{"formula": "Li2NbO6Ta", "sg": "No. 5", "xc": "PBE", "CBM effective mass [m_0]": 1.72}
{"formula": "SeTe4Zn5", "sg": "No. 160", "xc": "r²SCAN+D3(BJ)", "CBM effective mass [m_0]": 0.14}
{"formula": "GeN8SiZn4Zr2", "sg": "No. 1", "xc": "LDA", "CBM effective mass [m_0]": 0.38}
{"formula": "Cd6SeS5", "sg": "Cm", "xc": "PBEsol", "CBM effective mass [m_0]": 0.10}
{"formula": "Mg8O5S3", "sg": "No. 5", "xc": "LDA", "CBM effective mass [m_0]": 0.32}
{"formula": "NiPd3Sn4Zr4", "sg": "No. 215", "xc": "r2SCAN", "CBM effective mass [m_0]": 0.53}
{"formula": "Al4P3Sb", "sg": "No. 215", "xc": "r2SCAN", "CBM effective mass [m_0]": 0.25}
{"formula": "Cu3In2AlO6", "sg": "C2/m", "xc": "revPBE+D3(BJ)", "CBM effective mass [m_0]": 0.55}
{"formula": "rock-salt CaSe", "sg": "Fm-3m", "xc": "PBEsol", "CBM effective mass [m_0]": 0.37}
{"formula": "InN3ScY", "sg": "No. 10", "xc": "PBEsol", "remark": "doubtful", "CBM effective mass [m_0]": 0.46}
{"formula": "CsK2RbSe6", "sg": "No. 8", "xc": "r2SCAN", "CBM effective mass [m_0]": 0.47}
{"formula": "Hg3BiSbS2Cl8", "sg": "Cm", "xc": "LDA", "remark": "doubtful", "CBM effective mass [m_0]": 1.66}
{"formula": "MoS7TeW3", "sg": "No. 8", "case": "freestanding sheet, 1 layer", "xc": "LDA", "CBM effective mass [m_0]": 0.40}
{"formula": "1T-HfSe2", "xc": "rev-vdW-DF2", "remark": "doubtful: the gap is so narrow that the bands may be inverted", "CBM effective mass [m_0]": 0.39}
{"formula": "GeS2Se4Sn2", "sg": "No. 8", "xc": "PBE+D3(BJ)", "remark": "doubtful: the gap is so narrow that the bands may be inverted", "CBM effective mass [m_0]": 0.28}
{"formula": "AlBMg3S6", "sg": "No. 31", "xc": "PBE", "remark": "doubtful", "CBM effective mass [m_0]": 1.58}
{"formula": "HfO6Sr2Ti", "sg": "No. 87", "xc": "PBE", "remark": "doubtful", "CBM effective mass [m_0]": 0.81}
{"formula": "AsI6Sb", "sg": "No. 146", "xc": "LDA", "remark": "doubtful", "CBM effective mass [m_0]": 0.45}
{"formula": "HfZrO4", "sg": "I-4m2", "xc": "GLLB-SC", "CBM effective mass [m_0]": 0.82}
{"formula": "Ge3Sn2SiN8", "sg": "Pm", "xc": "PBE", "CBM effective mass [m_0]": 0.21}
{"formula": "AsNb2O10P", "sg": "No. 115", "xc": "PBE", "CBM effective mass [m_0]": 1.50}
{"formula": "ZnGeBr6", "sg": "R3", "xc": "PBE+D3(BJ)", "CBM effective mass [m_0]": 0.55}
{"formula": "1T-Se2Sn", "sg": "No. 164", "case": "freestanding sheet, 1 layer", "xc": "LDA", "CBM effective mass [m_0]": 0.32}
{"formula": "GaInS2", "sg": "No. 160", "case": "freestanding sheet, 1 layer", "xc": "vdW-DF", "CBM effective mass [m_0]": 0.23}